Simulation summary

We ran DFT (PBEsol) on Ag3NaS2 (space group No. 72) and found that its formation energy is -0.30 eV per atom.
When NbGe2Sb (space group No. 156) is calculated with r²SCAN+D3(BJ), the formation energy is 0.28 eV per atom.
We ran PBE+U on Mg2NiV2O8 (space group No. 64) and found that its formation energy is -2.48 eV per atom.
When SCl6 (space group No. 229) is calculated with rev-vdW-DF2, the formation energy is -0.09 eV per atom.
We ran DFT-LDA on Sc2O2Se (space group I4/mmm) and found that its formation energy is -3.20 eV per atom.
When AgCu2Al (space group P3m1) is calculated with PBE+D3(BJ) (remark: doubtful: it includes the strain energy of another functional's geometry), the formation energy is -0.05 eV per atom.
We ran DFT (PBEsol) on Li2RbBiI6 (space group Fm-3m) and found that its formation energy is -0.79 eV per atom.
We ran revTPSS on IrNi3CuAl5 (space group No. 99) (remark: doubtful: it includes the strain energy of another functional's geometry) and found that its formation energy is -0.63 eV per atom.
We ran MACE-MPA-0 (machine-learned potential) on Au2MgGeS4 (space group No. 121) and found that its formation energy is -0.38 eV per atom.
We ran AM05 on TiVCd (space group No. 107) (remark: doubtful: it includes the strain energy of another functional's geometry) and found that its formation energy is 0.11 eV per atom.
When YSc2N3 (space group No. 164) is calculated with DFT (r2SCAN), the formation energy is -2.07 eV per atom.
When BiScO3 (space group No. 161) is calculated with DFT (r2SCAN) (remark: doubtful: it includes the strain energy of another functional's geometry), the formation energy is -2.55 eV per atom.
We ran revTPSS on MgO2 (space group No. 225) (remark: doubtful: it includes the strain energy of another functional's geometry) and found that its formation energy is -1.06 eV per atom. As measured, MgO2 (Pa-3) has a formation enthalpy of -148.9 kcal/mol (298 K).
When FeMn3Si4 (space group No. 146) is calculated with SevenNet-l3i5 (machine-learned potential), the formation energy is -0.50 eV per atom.
When YSi2TaO8 (space group No. 119) is calculated with MACE-MPA-0 (machine-learned potential), the formation energy is -3.11 eV per atom.
We ran DFT (r2SCAN) on CuAlSSe (space group Cc) and found that its formation energy is -0.87 eV per atom.
When MgCo6Ge6 (space group P6/mmm) is calculated with DFT (PBE) (remark: doubtful: it includes the strain energy of another functional's geometry), the formation energy is -0.22 eV per atom.
When HfZrSi2O8 (space group C2/m) is calculated with SevenNet-0 (machine-learned potential), the formation energy is -2.94 eV per atom.
When LaTaO4 (space group No. 13) is calculated with DFT (PBE), the formation energy is -3.24 eV per atom.
When HfSiC2 (space group No. 156) is calculated with DFT (PBEsol), the formation energy is -0.11 eV per atom.
When Li2FeSi2O6 (space group C2/c) is calculated with PBE+U, the formation energy is -2.72 eV per atom.
We ran MACE-MPA-0 (machine-learned potential) on Zn5S4Se (space group No. 160) and found that its formation energy is -0.79 eV per atom.
When CoPdSi2 (space group No. 31) is calculated with MACE-MPA-0 (machine-learned potential), the formation energy is -0.50 eV per atom.
When In2GaAl3N6 (space group No. 8) is calculated with MACE-MPA-0 (machine-learned potential), the formation energy is -0.76 eV per atom.
When In3P2As (space group No. 25) is calculated with DFT-LDA (remark: doubtful: it includes the strain energy of another functional's geometry), the formation energy is -0.21 eV per atom.
When In2PSb (space group No. 156) is calculated with DFT (PBEsol), the formation energy is -0.07 eV per atom.
We ran DFT (r2SCAN) on InGa4P5 (space group No. 119) and found that its formation energy is -0.47 eV per atom.
We ran DFT-LDA on SnGe2N4 (space group No. 74) (remark: doubtful: it includes the strain energy of another functional's geometry) and found that its formation energy is -0.21 eV per atom.
When LiAgTaNbO6 (space group No. 146) is calculated with SCAN, the formation energy is -2.46 eV per atom.
We ran PET-OMAD-S (machine-learned potential) on HfZr2N3 (space group C2/m) (C2/m order with 44% unlike pairs) and found that its formation energy is -1.97 eV per atom.
When Hf2ZrMoN4 (space group Pmm2) is calculated with DFT (PBEsol) (remark: doubtful: it includes the strain energy of another functional's geometry), the formation energy is -1.56 eV per atom.
When Pt2Bi2Te5 (space group No. 164) is calculated with DFT-LDA (remark: doubtful: it includes the strain energy of another functional's geometry), the formation energy is -0.23 eV per atom.